## MnFePtPd [P4mm], on the lattice of MnFePtNi
PBEsol results
mean distance to the nearest neighbour: 2.573 Å
mean distance from the Pd site to its 12 nearest neighbours: 2.611 Å

## Sc2InAl3N6 [Amm2], +2% biaxial strain in the (001) plane, other dimensions held
PBE results
mean distance to the nearest neighbour: 2.064 Å
shortest distance from Al to its first shell of neighbours: 1.990 Å

## SnGe2O6 [C222]
PBE results
remark: doubtful
mean distance to the nearest neighbour: 1.773 Å
mean distance from the Ge site to its 4 nearest neighbours: 1.751 Å

## WN (tungsten mononitride) [P63mc], -3.6% biaxial strain in the (0001) plane, other dimensions held
PBEsol results
mean distance to the nearest neighbour: 1.963 Å
shortest distance from W to its first shell of neighbours: 1.963 Å
longest distance from W to its first shell of neighbours: 2.033 Å